formula; system; functional; remark; result
(-111) facet of monoclinic HfO2 bearing 2.3 terminal and 2.3 bridging hydroxyl (OH) groups per square nanometer; reaction O-H* + HfCp(NMe2)3 → O-Hf(C5H5)(NMe2)2* + HNMe2 (HfCp(NMe2)3 = (cyclopentadienyl)tris(dimethylamido)hafnium), 1.31 nm² cell; HSE06-D3(BJ)//r²SCAN+rVV10; not checked against measurements; "reaction energy with the products still adsorbed, referenced to the separated reactants -1.86 eV; reaction energy between isolated reactants and isolated products -1.13 eV; desorption energy of the gaseous by-product 0.73 eV"
a-SiO2 (4.1 OH/nm²); "reaction O-[C3H9Si]* + LaCp3 → O-La(C5H5)2* + [C3H9Si]C5H5 (LaCp3 = tris(cyclopentadienyl)lanthanum) at a full inhibitor layer of (dimethylamino)trimethylsilane (bound by SiMe3(NMe2) + H* → SiC3H9* + C2H7N; 2.8 per nm²), less one molecule per cell,, 1.45 nm² cell"; ωB97M-V//r²SCAN+rVV10; "not checked against measurements; one patch of a glass that a learned potential made; the slab has a lower form"; "ETS − E(separated reactants) 1.96 eV; barrier height measured from the adsorbed state 3.17 eV; reaction energy with the products still adsorbed, referenced to the separated reactants 0.55 eV; reaction energy between isolated reactants and isolated products 0.56 eV"
clean TiN(100); "reaction Co(CO)3(NO) → Co(CO)3* + NO* at a full inhibitor layer of aniline (bound by aniline → C6H6N* + ½ H2; 4.5 per nm²), 1.78 nm² cell"; rev-vdW-DF2//r²SCAN+rVV10; not checked against measurements; reaction energy with the products still adsorbed, referenced to the separated reactants 2.16 eV
clean Ru(0001) surface; "bis(ethylcyclopentadienyl)ruthenium adsorbed on a full inhibitor layer of FC6H4NH2 (bound by FC6H4NH2 → C6H5NF* + ½ H2; 2.5 per nm²), less one molecule per cell,, 1.57 nm² cell, gas at 10 Pa"; transition-state theory on optB88-vdW//r²SCAN+rVV10; "not checked against measurements; with estimated vibrations"; log10 θeq of the intact molecule at 250 °C, neglecting reactions -3.9